At the r²SCAN+U level, cubic Rb2InMoF6 in Fm-3m, no. 225 shows a shortest Mo–F distance of 2.06 Å, a shortest In–F distance of 2.55 Å and a shortest Rb–F distance of 3.27 Å. According to DFT-r2SCAN, orthorhombic Sr5LaZn6 in Cmmm, no. 65 has a shortest La–Zn distance of 3.24 Å and a shortest Sr–Zn distance of 3.28 Å. According to r²SCAN + SOC, VF5 in P21 has a VB spin splitting of 1 meV and a magnitude of the conduction-band spin splitting of 0.00 meV. At the r²SCAN+U level, monoclinic BaFeMo2O8 in C2/m, no. 12 shows a magnetic polarization J of 0.23 T. According to r²SCAN+rVV10, La2ScSb2 in P4/mbm has a principal component of the electric field gradient at the lanthanum site of -5.28 ×10²¹ V/m², an electric field gradient asymmetry η at the lanthanum nucleus of 0.48, a modulus of the lanthanum nuclear quadrupole coupling e²Qq/h of 26.3 MHz, a highest zero-field quadrupole resonance frequency of the La nuclei of 5.50 MHz, a principal component of the electric field gradient at the scandium site of -0.08 ×10²¹ V/m² and an electric field gradient asymmetry η at the scandium nucleus of 0.00. According to DFT-r2SCAN, PbTiO3 in R-3 has a principal component of the electric field gradient at the lead site of -26.7 ×10²¹ V/m², an electric field gradient asymmetry η at the lead nucleus of 0.00, a principal component of the electric field gradient at the titanium site of 0.80 ×10²¹ V/m², an electric field gradient asymmetry η at the titanium nucleus of 0.00, a modulus of the titanium nuclear quadrupole coupling e²Qq/h of 4.79 MHz and a highest zero-field quadrupole resonance frequency of the Ti nuclei of 1.03 MHz. According to r²SCAN + SOC, orthorhombic AuTaS3 in Pnma, no. 62 has a VB spin splitting of 0.00 meV, a spin-splitting parameter α of the valence band of 0.00 eV Å, a magnitude of the conduction-band spin splitting of 0.00 meV and a conduction-band spin-splitting coefficient α of 0.00 eV Å. According to DFT-r2SCAN, trigonal Rh2AlSi2 in P-3m1, no. 164 has a shear modulus μ of 67.1 GPa, a tensile modulus of 179 GPa, a Poisson's ratio (μ) of 0.33, a mass density of 6.68 g/cm³, a bulk modulus (K) of 176 GPa and an elastic anisotropy (universal index) of 0.63. At the DFT-r2SCAN level, monoclinic Na3CaPu2S6 in C2/m, no. 12 shows a magnetic polarization J of 0.37 T and a degree of spin polarisation at the Fermi energy of 100 %. According to DFT-r2SCAN, tetragonal Ag2CuAlSe4 in I-4, no. 82 has a second-order elastic constant C16 of -0.6 GPa. According to DFT-r2SCAN, monoclinic TiNb2C3 in C2/m, no. 12 has a perceptual lightness L* of 66, a CIE a* of 4, a colour coordinate b* of -2 and a chroma C* of 5. According to DFT-r2SCAN, monoclinic Pa2PN5 in C2/c, no. 15 has a nitrogen 2p occupation number per atom of 3.9 and a band center ε_2p − E_VBM of occupied N states of -2.48 eV.